{"compound": "Na₄ScSbO₆", "space_group": "C2, #5", "method": "r²SCAN", "m*_DOS (electrons) [m₀]": 0.49, "effective density of states for electrons at room temperature [cm⁻³]": 8.6e+18, "energy separation between the two lowest conduction bands [eV]": 2.12, "hole effective mass m_h* [m₀]": 6.6, "valence-band density-of-states effective mass [m₀]": 14, "hole effective density of states (Nv) at room temperature [cm⁻³]": 1.3e+21}
{"compound": "NaYTiO₄", "space_group": "Pbcm, #57", "method": "r²SCAN", "m*_DOS (electrons) [m₀]": 2.2, "effective density of states for electrons at room temperature [cm⁻³]": 8e+19, "energy separation between the two lowest conduction bands [eV]": 0.01, "hole effective mass m_h* [m₀]": 1.6, "valence-band density-of-states effective mass [m₀]": 2.5, "hole effective density of states (Nv) at room temperature [cm⁻³]": 1e+20}
{"compound": "Ni₂Mn₃Sb(PO₄)₆", "space_group": "P1, #1", "method": "r²SCAN+U", "m*_DOS (electrons) [m₀]": 2.1, "effective density of states for electrons at room temperature [cm⁻³]": 7.7e+19, "splitting between the lowest CB and the next like-spin CB [eV]": 0.47, "separation between E_c↑ and E_c↓ [eV]": 0.03, "hole effective mass m_h* [m₀]": 3.2, "valence-band density-of-states effective mass [m₀]": 2.1}
{"compound": "C₁₆H₂₈Mg₃N₂O₂₄", "space_group": "P1̄, #2", "method": "r²SCAN+rVV10", "m*_DOS (electrons) [m₀]": 9.9, "effective density of states for electrons at room temperature [cm⁻³]": 7.8e+20, "energy separation between the two lowest conduction bands [eV]": 0.08, "hole effective mass m_h* [m₀]": 23, "valence-band density-of-states effective mass [m₀]": 13, "hole effective density of states (Nv) at room temperature [cm⁻³]": 1.1e+21}
{"compound": "Ba₅GaRu₂O₁₁", "space_group": "Pnma, #62", "method": "r²SCAN", "m*_DOS (electrons) [m₀]": 16, "effective density of states for electrons at room temperature [cm⁻³]": 1.7e+21, "splitting between the lowest CB and the next like-spin CB [eV]": 0.00, "valence-band density-of-states effective mass [m₀]": 15, "hole effective density of states (Nv) at room temperature [cm⁻³]": 1.5e+21, "VB1–VB2 splitting in the spin channel of the VBM [eV]": 0.00}
{"compound": "C4H7CdIN2OS2", "space_group": "P21/c", "method": "r²SCAN+rVV10", "m*_DOS (electrons) [m₀]": 5.9, "effective density of states for electrons at room temperature [cm⁻³]": 3.6e+20, "energy separation between the two lowest conduction bands [eV]": 0.00, "hole effective mass m_h* [m₀]": 1.2, "valence-band density-of-states effective mass [m₀]": 3.9, "hole effective density of states (Nv) at room temperature [cm⁻³]": 1.9e+20}
{"compound": "RbCdRhBr₆", "space_group": "P312, #149", "method": "r²SCAN+rVV10", "m*_DOS (electrons) [m₀]": 11, "effective density of states for electrons at room temperature [cm⁻³]": 9.1e+20, "energy separation between the two lowest conduction bands [eV]": 0.04, "hole effective mass m_h* [m₀]": 7.4, "valence-band density-of-states effective mass [m₀]": 9.9, "hole effective density of states (Nv) at room temperature [cm⁻³]": 7.8e+20}
{"compound": "LiMgCrF₆", "space_group": "P3̄1c, #163", "method": "r²SCAN+U", "m*_DOS (electrons) [m₀]": 18, "effective density of states for electrons at room temperature [cm⁻³]": 1.9e+21, "splitting between the lowest CB and the next like-spin CB [eV]": 0.00, "separation between E_c↑ and E_c↓ [eV]": 0.79, "hole effective mass m_h* [m₀]": 22, "valence-band density-of-states effective mass [m₀]": 23}
{"compound": "Ra₂MnB₆O₁₂", "space_group": "R3̄, #148", "method": "r²SCAN+U", "m*_DOS (electrons) [m₀]": 0.30, "effective density of states for electrons at room temperature [cm⁻³]": 4.1e+18, "splitting between the lowest CB and the next like-spin CB [eV]": 1.20, "separation between E_c↑ and E_c↓ [eV]": 0.10, "hole effective mass m_h* [m₀]": 6.0, "valence-band density-of-states effective mass [m₀]": 6.3}
{"compound": "C₁₅H₉BrN₂O₃S", "space_group": "P1̄, #2", "method": "r²SCAN+rVV10", "m*_DOS (electrons) [m₀]": 6.4, "effective density of states for electrons at room temperature [cm⁻³]": 4.1e+20, "energy separation between the two lowest conduction bands [eV]": 0.05, "hole effective mass m_h* [m₀]": 7.1, "valence-band density-of-states effective mass [m₀]": 6.3, "hole effective density of states (Nv) at room temperature [cm⁻³]": 3.9e+20}
{"compound": "Rb₂NdBiS₄", "space_group": "P2/m, #10", "method": "r²SCAN+rVV10", "m*_DOS (electrons) [m₀]": 0.66, "effective density of states for electrons at room temperature [cm⁻³]": 1.3e+19, "energy separation between the two lowest conduction bands [eV]": 0.37, "hole effective mass m_h* [m₀]": 0.81, "valence-band density-of-states effective mass [m₀]": 1.3, "hole effective density of states (Nv) at room temperature [cm⁻³]": 3.6e+19}
{"compound": "RbGaMo2O8", "space_group": "P-3m1", "method": "r²SCAN", "m*_DOS (electrons) [m₀]": 9.0, "effective density of states for electrons at room temperature [cm⁻³]": 6.8e+20, "energy separation between the two lowest conduction bands [eV]": 0.07, "hole effective mass m_h* [m₀]": 3.7, "valence-band density-of-states effective mass [m₀]": 7.5, "hole effective density of states (Nv) at room temperature [cm⁻³]": 5.2e+20}
{"compound": "Y₃ScO₆", "space_group": "Ia3̄, #206", "method": "r²SCAN", "m*_DOS (electrons) [m₀]": 0.71, "effective density of states for electrons at room temperature [cm⁻³]": 1.5e+19, "energy separation between the two lowest conduction bands [eV]": 0.54, "hole effective mass m_h* [m₀]": 4.9, "valence-band density-of-states effective mass [m₀]": 14, "hole effective density of states (Nv) at room temperature [cm⁻³]": 1.3e+21}
{"compound": "La5As4N", "space_group": "I4", "method": "r²SCAN+rVV10", "m*_DOS (electrons) [m₀]": 0.32, "effective density of states for electrons at room temperature [cm⁻³]": 4.6e+18, "energy separation between the two lowest conduction bands [eV]": 0.76, "hole effective mass m_h* [m₀]": 0.49, "valence-band density-of-states effective mass [m₀]": 1.0, "hole effective density of states (Nv) at room temperature [cm⁻³]": 2.7e+19}
{"compound": "Ra₃Ir₂H₁₂", "space_group": "P3̄m1, #164", "method": "r²SCAN", "m*_DOS (electrons) [m₀]": 1.6, "effective density of states for electrons at room temperature [cm⁻³]": 4.9e+19, "energy separation between the two lowest conduction bands [eV]": 0.84, "hole effective mass m_h* [m₀]": 17, "valence-band density-of-states effective mass [m₀]": 24, "hole effective density of states (Nv) at room temperature [cm⁻³]": 3e+21}
{"compound": "CsTcH2Br8", "space_group": "P-1", "method": "r²SCAN+rVV10", "m*_DOS (electrons) [m₀]": 3.4, "effective density of states for electrons at room temperature [cm⁻³]": 1.6e+20, "splitting between the lowest CB and the next like-spin CB [eV]": 1.16, "hole effective mass m_h* [m₀]": 4.1, "valence-band density-of-states effective mass [m₀]": 4.7, "hole effective density of states (Nv) at room temperature [cm⁻³]": 2.5e+20}
{"compound": "K₃Ce₂AcSe₆", "space_group": "C2/m, #12", "method": "r²SCAN+rVV10", "m*_DOS (electrons) [m₀]": 23, "effective density of states for electrons at room temperature [cm⁻³]": 2.8e+21, "splitting between the lowest CB and the next like-spin CB [eV]": 0.00, "valence-band density-of-states effective mass [m₀]": 31, "hole effective density of states (Nv) at room temperature [cm⁻³]": 4.4e+21, "VB1–VB2 splitting in the spin channel of the VBM [eV]": 1.55}
{"compound": "Cs₄CaHg₃F₁₂", "space_group": "Im3̄m, #229", "method": "r²SCAN", "m*_DOS (electrons) [m₀]": 0.53, "effective density of states for electrons at room temperature [cm⁻³]": 9.7e+18, "energy separation between the two lowest conduction bands [eV]": 2.32, "hole effective mass m_h* [m₀]": 0.89, "valence-band density-of-states effective mass [m₀]": 0.87, "hole effective density of states (Nv) at room temperature [cm⁻³]": 2e+19}
{"compound": "BaAmO₃", "space_group": "C2/c, #15", "method": "r²SCAN", "m*_DOS (electrons) [m₀]": 3.5, "effective density of states for electrons at room temperature [cm⁻³]": 1.7e+20, "splitting between the lowest CB and the next like-spin CB [eV]": 0.15, "hole effective mass m_h* [m₀]": 3.9, "valence-band density-of-states effective mass [m₀]": 13, "hole effective density of states (Nv) at room temperature [cm⁻³]": 1.2e+21}
{"compound": "Tutton salt K₂Cu(SeO₄)₂·6H₂O", "method": "r²SCAN", "m*_DOS (electrons) [m₀]": 15, "effective density of states for electrons at room temperature [cm⁻³]": 1.4e+21, "splitting between the lowest CB and the next like-spin CB [eV]": 0.00, "separation between E_c↑ and E_c↓ [eV]": 1.80, "valence-band density-of-states effective mass [m₀]": 16, "hole effective density of states (Nv) at room temperature [cm⁻³]": 1.6e+21}
{"compound": "Bi₃Al₅O₁₂", "space_group": "Ia3̄d, #230", "method": "r²SCAN", "m*_DOS (electrons) [m₀]": 3.7, "effective density of states for electrons at room temperature [cm⁻³]": 1.8e+20, "energy separation between the two lowest conduction bands [eV]": 0.00, "hole effective mass m_h* [m₀]": 1.4, "valence-band density-of-states effective mass [m₀]": 2.2, "hole effective density of states (Nv) at room temperature [cm⁻³]": 8e+19}
{"compound": "ZrCl4", "space_group": "Pca21", "method": "r²SCAN+rVV10", "m*_DOS (electrons) [m₀]": 8.0, "effective density of states for electrons at room temperature [cm⁻³]": 5.7e+20, "energy separation between the two lowest conduction bands [eV]": 0.00, "hole effective mass m_h* [m₀]": 6.2, "valence-band density-of-states effective mass [m₀]": 9.8, "hole effective density of states (Nv) at room temperature [cm⁻³]": 7.8e+20}
{"compound": "Ra₂AuInO₄", "space_group": "P4/mmm, #123", "method": "r²SCAN", "m*_DOS (electrons) [m₀]": 0.28, "effective density of states for electrons at room temperature [cm⁻³]": 3.8e+18, "energy separation between the two lowest conduction bands [eV]": 2.62, "hole effective mass m_h* [m₀]": 3.0, "valence-band density-of-states effective mass [m₀]": 9.0, "hole effective density of states (Nv) at room temperature [cm⁻³]": 6.8e+20}
{"compound": "K3PbIn3Br8", "space_group": "R-3m", "method": "r²SCAN+rVV10", "m*_DOS (electrons) [m₀]": 0.54, "effective density of states for electrons at room temperature [cm⁻³]": 9.9e+18, "energy separation between the two lowest conduction bands [eV]": 0.55, "hole effective mass m_h* [m₀]": 3.3, "valence-band density-of-states effective mass [m₀]": 8.3, "hole effective density of states (Nv) at room temperature [cm⁻³]": 6e+20}